At the DFT-r2SCAN level, SnCdCaP₂ (space group R-3m) shows a density of 4.69 g/cm³ and a cohesive energy per atom of 3.28 eV/atom.
According to optB86b-vdW, AgBiO2 (space group R-3m) has a density of 7.83 g/cm³ and a ΔE vs. competing phases of 77 meV per atom.
At the DFT-PBEsol level, Al₃IrTa₂ (space group P6₃/mmc) shows a density of 11.63 g/cm³, a ΔE vs. competing phases of -48 meV per atom and a density of states at the Fermi level of 0.54 per eV per atom.
At the r²SCAN+rVV10 level, In₅As₃S₃ (space group Pmm2) shows a density of 4.83 g/cm³, a ΔE vs. competing phases of 55 meV per atom and a cohesive energy per atom of 3.37 eV/atom.
According to DFT-PBEsol, BeNi₂Si₂ (space group P-3m1) has a density of 5.42 g/cm³, a ΔE vs. competing phases of -18 meV per atom and a density of states at the Fermi level of 0.22 per eV per atom.
At the DFT-r2SCAN level, GaBeNS (space group Pca2₁) shows a density of 4.09 g/cm³, a ΔE vs. competing phases of 27 meV per atom and a cohesive energy per atom of 4.53 eV/atom.
According to DFT-r2SCAN, MoV₅Si₂ (space group P-4m2) has a density of 6.46 g/cm³, a cohesive energy per atom of 5.30 eV/atom and a density of states at the Fermi level of 1.107 per eV per atom.
At the DFT-r2SCAN level, Zn₃MgO₄ (space group P6₃mc) shows a density of 5.00 g/cm³, a ΔE vs. competing phases of 24 meV per atom and a cohesive energy per atom of 4.13 eV/atom.
At the DFT-r2SCAN level, SnInCo₄Mn₂ (space group R-3m) shows a density of 9.07 g/cm³, a ΔE vs. competing phases of 73 meV per atom, a cohesive energy per atom of 3.93 eV/atom and a density of states at the Fermi level of 0.75 per eV per atom.
At the r²SCAN+rVV10 level, NaHCl2 (space group R-3m) shows a density of 1.78 g/cm³ and a cohesive energy per atom of 2.88 eV/atom.
According to DFT-r2SCAN, Pb₁₃Ga₂Y₅ (space group P2/m) has a density of 9.89 g/cm³, a ΔE vs. competing phases of 54 meV per atom, a cohesive energy per atom of 3.51 eV/atom and a density of states at the Fermi level of 0.56 per eV per atom.
At the DFT-r2SCAN level, PdTbAs₂ (space group P4/nmm) shows a density of 8.79 g/cm³ and a density of states at the Fermi level of 0.745 per eV per atom.
At the r²SCAN+rVV10 level, NF₃ (space group P6₃) shows a density of 2.05 g/cm³ and a cohesive energy per atom of 2.43 eV/atom.
According to DFT-r2SCAN, InCdSbTe (space group R3m) (no spin) has a density of 5.52 g/cm³ and a density of states at the Fermi level of 0.114 per eV per atom.
At the DFT-r2SCAN level, Ir₂PtTeSe₅ (space group Pnma) shows a density of 9.21 g/cm³, a ΔE vs. competing phases of 25 meV per atom and a cohesive energy per atom of 4.27 eV/atom.
At the optB86b-vdW level, PoSe₂ (space group P-3m1) shows a density of 7.05 g/cm³.
At the DFT-r2SCAN level, AuLiGe₂Cl₆ (space group Pa-3) shows a density of 3.60 g/cm³, a ΔE vs. competing phases of 18 meV per atom and a cohesive energy per atom of 3.14 eV/atom.
According to r²SCAN+rVV10, KZnAs (space group P63/mmc) has a density of 3.87 g/cm³, a ΔE vs. competing phases of -100 meV per atom and a cohesive energy per atom of 2.48 eV/atom.
At the DFT-r2SCAN level, MgLi₃B₆C₆ (space group P-31m) shows a density of 2.18 g/cm³, a ΔE vs. competing phases of 62 meV per atom, a cohesive energy per atom of 5.85 eV/atom and a density of states at the Fermi level of 0.21 per eV per atom.
According to DFT-r2SCAN, SnIrHf (space group F-43m) has a density of 12.81 g/cm³, a ΔE vs. competing phases of -32 meV per atom, a cohesive energy per atom of 6.38 eV/atom and a density of states at the Fermi level of 1.18 per eV per atom.
According to DFT-r2SCAN, Fe₃Sr₂O₃Se₂ (space group Pbam) has a density of 5.75 g/cm³, a ΔE vs. competing phases of 100 meV per atom and a cohesive energy per atom of 4.82 eV/atom.
According to DFT-r2SCAN, In₄CuPd₃ (space group Im-3m) has a density of 10.13 g/cm³, a ΔE vs. competing phases of 84 meV per atom, a cohesive energy per atom of 3.63 eV/atom and a density of states at the Fermi level of 0.25 per eV per atom.
At the DFT-r2SCAN level, WSnCaO₆ (space group P312) shows a density of 6.06 g/cm³, a ΔE vs. competing phases of 136 meV per atom and a cohesive energy per atom of 5.78 eV/atom.
According to DFT-r2SCAN, Bi₈Pb₂AuRh₉Zr₆Hf₄ (space group P-4) has a density of 11.25 g/cm³, a ΔE vs. competing phases of 27 meV per atom and a cohesive energy per atom of 5.26 eV/atom.
According to r²SCAN+U, Mo₄La₅O₁₆ (space group P1) has a density of 6.64 g/cm³ and a ΔE vs. competing phases of 19 meV per atom.
At the r²SCAN+rVV10 level, TeSe₂O₆ (space group P2₁) shows a density of 4.80 g/cm³, a ΔE vs. competing phases of 17 meV per atom and a cohesive energy per atom of 3.65 eV/atom.
According to DFT-r2SCAN, Ga₄RhSrSi₂ (space group P4/mmm) has a density of 5.88 g/cm³, a ΔE vs. competing phases of 90 meV per atom, a cohesive energy per atom of 3.92 eV/atom and a density of states at the Fermi level of 0.28 per eV per atom.
According to r²SCAN+rVV10, Mg₂TlSbO₆ (space group R3) has a density of 6.86 g/cm³, a ΔE vs. competing phases of 8 meV per atom and a cohesive energy per atom of 4.62 eV/atom.
Experiment gives Pd2Ge (P-62m) a density of 10.69 g/cm³ (Fe2P type, X-ray density). According to DFT-r2SCAN, hexagonal Pd₂Ge has a density of 10.50 g/cm³, a ΔE vs. competing phases of -65 meV per atom, a cohesive energy per atom of 4.55 eV/atom and a density of states at the Fermi level of 0.21 per eV per atom.
According to r²SCAN+rVV10, CdMgGe₂As₄ (space group I-4) has a density of 4.90 g/cm³, a ΔE vs. competing phases of 6 meV per atom and a cohesive energy per atom of 3.18 eV/atom.
According to DFT-r2SCAN, In₂MgO₄ (space group Imma) has a density of 6.02 g/cm³, a ΔE vs. competing phases of 33 meV per atom and a cohesive energy per atom of 4.69 eV/atom.
According to DFT-r2SCAN, Ca2HfSnO6 (space group R3) has a density of 5.84 g/cm³, a ΔE vs. competing phases of 47 meV per atom and a cohesive energy per atom of 6.12 eV/atom.